Calculated properties

PBEsol gives In3NPAs (P3m1) a density of states within about 0.2 eV of the Fermi level of 0.130 states/eV per atom. PBE gives TiMoN (I-4m2) a lattice constant a of 4.246 Å, a lattice constant c of 8.029 Å, a density of 7.241 g/cm³ and a mean distance to the nearest neighbour of 2.083 Å. PBE+U predicts that Au2Mn2OF6 (Fd-3m) has a volume of 14 Å³/atom. WC predicts that InY2AlN4 (P3m1) (+0.5% biaxial strain in the (0001) plane) has a theoretical band gap of 1.1 eV. PBE0@PBE gives SnGeO2 (P4mm) a theoretical smallest direct gap of 3.269 eV. PET-OMat-S (machine-learned potential) gives Fe3AlH (Pm-3m) a formation energy of -0.2 eV/atom. r²SCAN+rVV10 gives a two-dimensional structure of Li3Ga2FeS6 (remark: not the ground state) a net magnetic moment of 0.4 μB/atom. In the lab, CuCl (P63mc) shows a = 3.91, c = 6.42 Å (wurtzite, high-temperature phase). In the lab, CuCl (γ, zincblende, F-43m) shows a density of 4.14 g/cm³. PBE gives β-CuCl a lattice constant a of 3.819 Å, a lattice constant c of 6.321 Å, a density of 4.119 g/cm³, a mean distance to the nearest neighbour of 2.332 Å, a shortest distance from Cu to its first shell of neighbours of 2.332 Å and a longest distance from Cu to its first shell of neighbours of 2.355 Å.